Computed values

O segregant at the Σ3 (112)[1-10] STGB in bcc Mo, substitutional at the most open Mo site, one solute per 0.73 nm² by r2SCAN (remark: this method missed its lab check; the solute relaxes over 1 Å off that site) => segregation energy with respect to the interstitial solute in bulk Mo (negative if bound) 0.22 eV